CCSD(T)//ωB97X-D3(BJ) gives the Si(O)H + H⁻ channel of DEA to gaseous Si(O)H2 (remark: not checked against measurements) a thermochemical threshold energy at 0 K of 2.80 eV.